We ran DFT-PBEsol on a neutral Ni vacancy in La2Ni2GeSi [P4mm] (24-atom cell) and found that its density of states within about 0.4 eV of the Fermi level is 0.886 states/eV per atom. When Zn3Al4Ga [R-3m] is calculated with DFT-r2SCAN, the density is 4.991 g/cm³, the mean distance to the nearest neighbour is 2.748 Å, the lattice constant a is 5.717 Å, the lattice constant c is 13.18 Å, the mean distance from Ga to its 6 nearest neighbours is 2.748 Å and the mean distance from Al to its 6 nearest neighbours is 2.748 Å.